Computed values

At the GFN1-xTB (tight binding) level, monoclinic AlGa6InP8 (Pm) shows a mixing energy relative to Ga3AlP4 and Ga3InP4 in the R3m structure of -26.33 meV atom⁻¹.